DFT results

wurtzite AlN with Li on 4.17% of the cation sites and Si on 8.33% of the cation sites, stress-free, one quasi-random Al42Si4Li2N48 cell, uniform polarization reversal through the layered hexagonal structure by r2SCAN meta-GGA (remark: not checked against measurements) -> switching barrier 239.6 meV per formula unit, energy of the reversed state relative to the start, with the dopants left in place -3.2 meV per formula unit, spontaneous polarization (half the charge switched along c) 135.7 μC/cm²
amorphous phase of In-Ga-Zn-O with 1:2:1 cation stoichiometry, In atom (bonded to 6 O; to 5 O without the defect; 3.86 Å from the defect) at interstitial H (charge -1; as a hydroxyl; nearest metals Ga at 2.4 Å, Ga at 2.5 Å, In at 3.1 Å, Ga at 3.3 Å and Ga at 3.3 Å) by HSE06 on r²SCAN geometries (remark: such values missed their lab check, which had only other elements; a learned potential made the glass; metals trap two of the electrons, and in HSE06 such forms are almost never as stable as charge +1; includes a lasting rearrangement of the glass) -> quadrupole coupling C_Q of ¹¹⁵In -175 MHz
ZrSiO4 (I41/amd), vacancy of O next to a vacancy of O, charge -3, spin 1/2, about C1 symmetry, nucleus: Zr with 6 O at 2.20 to 2.68 Å and 1 Zr at 3.09 Å, with the most spin by PBEsol on HSE06 geometries (remark: not checked against measurements) -> quadrupole coupling eQVzz/h of ⁹¹Zr 21.4 MHz
IrO2 (P42/mnm), Sc migration by the vacancy mechanism, on Ir's site, paired with a vacancy of Ir by r2SCAN meta-GGA (remark: not checked against measurements) -> solute-vacancy binding energy (positive if they attract) 0.02 eV
layer of SiO2 on top of Si3N4, Si atom (bonded to 4 N at 1.66 to 1.84 Å; 2.9 Å from the defect's centre; 4.5 Å into the amorphous Si3N4 from the other interface) at a Si dangling bond (backed by three N) with Sb in place of the Si (charge 0; 6.6 Å into the amorphous Si3N4 from the interface) in a stack by HSE06 hybrid DFT (remark: one small model of the interface) -> intrinsic-atomic-orbital (IAO) charge of Si (ground state) 1.43 e
Si(111), with one H on each top Si atom, band of the umbrella of CH3 bonded to N (mixed with the antisymmetric deformation of CH3 bonded to N; 3 modes per cell) at the reacting site after the step Si-H* + Hf(NEtMe)4 → Si-Hf(NEtMe)3* + HNEtMe, 1.2 nm² cell by r²SCAN+rVV10 (remark: not checked against measurements; the product may have lower forms) -> infrared intensity (per cell, field normal to the surface) 0.3 km/mol
clean monoclinic ZrO2(001), ordered monolayer of the amine C6H7N (R-NH2 → RNH2*, R = phenyl), molecules packed at 2.48 per nm², 2 to a cell by r²SCAN+rVV10 on rev-vdW-DF2 geometries (remark: this kind of calculation missed its lab check; such changes were mostly too negative; the surface may rebuild to a lower form; includes a rearrangement of the surface) -> change in work function on coating (the step in the vacuum level, with no band bending) -1.29 eV
the reaction Si2Cl6* → SiCl2SiCl3* + Cl* on Co/Si-terminated CoSi(100) precovered with 2.6 Me-amd per nm², 1.56 nm² cell, Me-amd: N,N'-dimethylacetamidinate by harmonic transition-state theory on r²SCAN+rVV10//rev-vdW-DF2 (remark: the same calculation in rev-vdW-DF2 missed its lab check on clean surfaces' barriers; the saddle has no imaginary mode on a rigid slab; the slab's lower magnetic state isn't used; may be too fast, as any rise to the separated fragments isn't counted) -> log10 of the forward rate constant in s⁻¹ (200 °C) 10.9, log10 of the forward rate constant in s⁻¹ (300 °C) 11.2, log10 of the forward rate constant in s⁻¹ (400 °C) 11.4, log10 of the reaction probability per collision from the gas (300 °C, if the layer doesn't block it) 0.0
near-interfacial O_i defect in the SiO2-on-Si(001) structure (model #2), 1.5 Å into the Si from interface 1, bonded to 2 Si at charge 0, Fermi level at the VBM of Si, against O2 molecules by r2SCAN meta-GGA (remark: one site in one model; not checked against measurements) -> formation energy (charge 0) -4.71 eV
pristine α-Al2O3(0001), C atom (bonded to 2 C and 2 Co) of intact adsorbed dicobalt hexacarbonyl tert-butylacetylene, adsorption density 0.73 nm⁻² by HSE06 ΔSCF on r²SCAN+rVV10 geometries (remark: not checked against measurements; a bond of the surface opens) -> core-level C 1s binding-energy shift (relative to C bonded to 2 C and 2 Co in gaseous CCTBA) -0.06 eV
MgO (magnesium oxide), Ti_Mg-N_O associate, charge +2, spin 1/2, about C2v symmetry, nucleus: N with 1 Ti at 2.00 Å and 5 Mg at 2.18 to 2.25 Å, part of the defect and with the most spin by HSE06 hybrid DFT -> isotropic ¹⁴N hyperfine coupling a 12.9 MHz, axial ¹⁴N hyperfine coupling b (A∥ = a + 2b) 34.2 MHz, quadrupole coupling eQVzz/h of ¹⁴N 6.19 MHz, field-gradient asymmetry η 0.05, net spin on the atom (in its Voronoi cell) 0.756 electrons, net s spin on the atom (in its PAW sphere) 0.015 electrons
(0001) face of beta-Si3N4 carrying 6.0 NH2 sites and 6.0 NH sites per nm², band of the rock of NH2 bonded to Si (the lower in wavenumber of 2 such; one mode per cell) at the reacting site after the step N-MoF5* + N2H4 → N-MoF4(NHNH2)* + HF (earlier: MoF6 binds at N-H and loses F as HF; one surface proton had also moved), supercell cross-section 1.5 nm² by r²SCAN+rVV10 (remark: not checked against measurements; the product may have lower forms) -> infrared intensity (per cell, field normal to the surface) 0.4 km/mol
TiSi2 (Fddd), K on Ti's site by PBEsol on r²SCAN geometries (remark: not checked against measurements) -> solution energy (against bulk K and bulk Ti) 7.52 eV
*CH3CHCH2 → *CH3CHCH + *H over Ir(100) by optB88-vdW//rev-vdW-DF2 (remark: not checked against measurements) -> reaction energy (each species adsorbed separately) -0.17 eV
Al2O3 on arsenic-terminated (001) In0.5Ga0.5As, As dangling bond (backed by one Al, one Ga and one In) with added F (charge -1; spin moment 1 μB; 0.3 Å into the In0.5Ga0.5As from the interface; nearest its centre are Al at 1.5 Å, F at 1.6 Å and As at 1.6 Å) in a stack by PBEsol on HSE06 geometries (remark: atoms' shifts narrowly missed their lab check; one small model of the interface; the alloy is an ordered stand-in; the passivant doesn't stay bonded at the defect; the defect has rebonded away from its first site) -> initial-state Al 2p binding-energy shift caused by the defect (one atom 1.5 Å from the defect's centre) -0.76 eV, initial-state As 3d binding-energy shift caused by the defect (one atom 1.6 Å from the defect's centre) -0.97 eV, initial-state Ga 2p binding-energy shift caused by the defect (one atom 2.5 Å from the defect's centre) -0.28 eV, initial-state O 1s binding-energy shift caused by the defect (one atom 2.5 Å from the defect's centre) -0.47 eV, initial-state O 1s binding-energy shift caused by the defect (one atom 2.9 Å from the defect's centre) -0.50 eV, initial-state O 1s binding-energy shift caused by the defect (one atom 3.3 Å from the defect's centre) -0.78 eV
amorphous phase of In-Ga-Zn-O with 5:1:6 cation stoichiometry, O atom (of a hydroxyl; neighbours Zn at 1.98 Å (which has 4 O), Zn at 2.00 Å (4 O), In at 2.20 Å (5 O); H at 1.007 Å; 1.01 Å from the defect) at interstitial H (charge +1; as a hydroxyl; nearest metals Zn at 2.4 Å, Zn at 2.4 Å, In at 2.6 Å, Ga at 2.7 Å and In at 2.9 Å), broadened by 1 eV, energy scale aligned to the experimental peak of ZnO by LAK with a full core hole on r²SCAN geometries (remark: such values missed their lab check; a learned potential made the glass) -> onset of the O K-edge absorption (where the cross-section reaches 0.25 Mb) 533.92 eV, centroid of the O K-edge absorption (over 528 to 548 eV) 539.61 eV, peak energy of the O K-edge absorption (the only peak) 539.1 eV